1. PtNi₃Si₄ (Pm): DFT (PBEsol) DOS within ~0.2 eV of EF 0.275 states/eV per atom
2. NbSn2S5Se (P3m1): r²SCAN+D3(BJ) DOS within ~0.2 eV of EF 0.277 states/eV per atom
3. Co₂FeAl (Fm3̄m): DFT (PBE) (remark: doubtful) DOS within ~0.2 eV of EF 0.255 states/eV per atom, spin polarization P close to the Fermi level 71.25 %
4. Au (Fm-3m): DFT (PBE) DOS within ~0.2 eV of EF 0.291 states/eV per atom, mean Fermi speed 13.29 10⁵ m/s, VRH shear modulus G 18.62 GPa, isotropic Young's modulus in the Voigt–Reuss–Hill (VRH) scheme 53.50 GPa, elastic stiffness constant C11 154.9 GPa, elastic stiffness constant C12 133.0 GPa [experimental value: shear modulus = 27.9 GPa (fcc), Young's modulus = 74.5 GPa (polycrystal, cast), C11 = 186 GPa (fcc), C12 = 157 GPa (fcc, single crystal, 298 K)]
5. TaNbCN (P3m1), +1.2% biaxial strain in the (0001) plane: PW91 DOS within ~0.2 eV of EF 0.651 states/eV per atom
6. PdAuPb₄ (I422), +1.2% biaxial strain in the (001) plane: DFT (PBEsol) DOS within ~0.2 eV of EF 0.451 states/eV per atom
7. Pd3NiGe2Si2 (Pm), +1.5% uniaxial strain along [100]: DFT (PBE) DOS within ~0.2 eV of EF 0.323 states/eV per atom, energy relative to the unstrained structure 1.544 meV atom⁻¹, σ (uniaxial, tension positive) 1.761 GPa
8. EuLi₂Ag₃ (Cmmm): DFT (PBEsol) (remark: doubtful) DOS within ~0.2 eV of EF 0.860 states/eV per atom, spin polarization P close to the Fermi level 53.57 %
9. Co₂YSi₂ (I4/mmm), on the lattice of Co2HfSi2: DFT (PBEsol) DOS within ~0.2 eV of EF 0.465 states/eV per atom
10. Cd₇Sn (P4/mmm), +4.5% shear strain between [001] and [100]: PW91 DOS within ~0.2 eV of EF 0.368 states/eV per atom
11. B2 TaRu (Pm-3m): DFT (PBEsol) DOS within ~0.2 eV of EF 1.492 states/eV per atom, mean Fermi speed 3.483 10⁵ m/s
12. Nb₂W₂Mo (Cm), +3% biaxial strain in the (001) plane: DFT-LDA DOS within ~0.2 eV of EF 0.551 states/eV per atom
13. CoSe (P63/mmc), -3.6% uniaxial strain along [0001]: r2SCAN meta-GGA DOS within ~0.2 eV of EF 0.831 states/eV per atom, energy relative to the unstrained structure 7.420 meV atom⁻¹, σ (uniaxial, tension positive) -4.864 GPa
14. NbMo2Se4 (C2/m), +3% uniaxial strain along [001]: r2SCAN meta-GGA DOS within ~0.2 eV of EF 0.458 states/eV per atom
15. AlB2-type TiB₂ (P6/mmm): r2SCAN meta-GGA DOS within ~0.2 eV of EF 0.125 states/eV per atom
16. ZrTiSSe3 (P3m1), at 3 GPa: rev-vdW-DF2 DOS within ~0.2 eV of EF 0.234 states/eV per atom
17. B2 ScAg: DFT (PBEsol) DOS within ~0.2 eV of EF 0.841 states/eV per atom, mean Fermi speed 4.430 10⁵ m/s, VRH shear modulus G 30.72 GPa, isotropic Young's modulus in the Voigt–Reuss–Hill (VRH) scheme 82.94 GPa, elastic stiffness constant C11 113.0 GPa, elastic stiffness constant C12 81.88 GPa
18. NdS (Fm-3m), -2.4% uniaxial strain along [001]: DFT (PBE) DOS within ~0.2 eV of EF 1.729 states/eV per atom, mean Fermi speed 1.405 10⁵ m/s, spin polarization P close to the Fermi level 83.22 %, largest atomic spin magnetic moment 3.332 μ_B, energy relative to the unstrained structure 7.778 meV atom⁻¹, σ (uniaxial, tension positive) -4.584 GPa
19. PtAg₃CuAl₃ (P4mm): PBE+SOC DOS within ~0.2 eV of EF 0.283 states/eV per atom
20. CdSnSb₂ (R3m): DFT (PBEsol) DOS within ~0.2 eV of EF 0.217 states/eV per atom, mean Fermi speed 4.751 10⁵ m/s
21. TiMoC₂ (R3̄m), +1.2% uniaxial strain along [0001]: r2SCAN meta-GGA DOS within ~0.2 eV of EF 0.314 states/eV per atom, mean Fermi speed 5.387 10⁵ m/s, energy relative to the unstrained structure 2.186 meV atom⁻¹, σ (uniaxial, tension positive) 5.920 GPa
22. PtCoNiAl (P4mm), on the lattice of TiCoNiAl: PW91 DOS within ~0.2 eV of EF 1.060 states/eV per atom, mean Fermi speed 1.927 10⁵ m/s, spin polarization P close to the Fermi level -52.13 %, largest atomic spin magnetic moment 1.332 μ_B
23. AlCu (Pm3̄m), at 2 GPa: AM05 DOS within ~0.2 eV of EF 0.306 states/eV per atom
24. MnCo4Ni3 (P-4m2), +2% uniaxial strain along [001]: DFT-LDA DOS within ~0.2 eV of EF 1.156 states/eV per atom, spin polarization P close to the Fermi level -25.51 %, largest atomic spin magnetic moment 2.816 μ_B